Y4MnFe3Si4 in P-4m2, No. 115 by PBE => net moment 0.24 μB/atom
VNb2CN2 in I4mm by r2SCAN => net moment 0.29 μB/atom
MnTe in P63/mmc, No. 194, under +2.25% shear between [11-20] and [0001] by PBE => net moment 0.00 μB/atom
RuCoNi2Al4 in Pmmm by rVV10 => net moment 0.03 μB/atom
Li3FeO3 in Pnma, No. 62 by PBE+U => net moment 0.00 μB/atom
CrOBr, sheet, +1.5% biaxial strain in its plane by r2SCAN => net moment 1.00 μB/atom
schafarzikite-type CoSb2O4 by LDA => net moment 0.43 μB/atom
CoFe2O4 in Fd-3m, No. 227, -3% biaxial strain in (001), no Poisson relaxation by PBEsol => net moment 0.71 μB/atom; vs expt.: unstrained CoFe2O4 (inverse spinel, Fd-3m): saturation moment per atom = 0.529 μB (extrapolated to 0 K)
CuFeV4O12 in P-1, +1% uniaxial strain along [100] by r2SCAN => net moment 0.28 μB/atom
Sr2TiVO6 in P4/mmm, No. 123 by r2SCAN => net moment 0.10 μB/atom
CoFe3B4 in Pm, No. 6, -2.4% (010) biaxial strain by PBE => net moment 0.40 μB/atom
Mn3Cu2O5 in R-3m, No. 166 by PBE+U => net moment 1.30 μB/atom
rhombohedral LaFeO3 by RPBE => net moment 0.66 μB/atom; vs expt.: LaFeO3 (orthorhombic perovskite, Pnma): saturation moment per atom = 0.0088 μB (single crystal, in a saturating field, weak ferromagnetic moment of canted antiferromagnet)
PtCoAl2 in Fm-3m by r2SCAN => net moment 0.32 μB/atom
alpha-HFeO2, +1.5% [100] uniaxial strain by PBE0 => net moment 0.00 μB/atom
NbFeB in P-62m by PBEsol (remark: doubtful) => net moment 0.01 μB/atom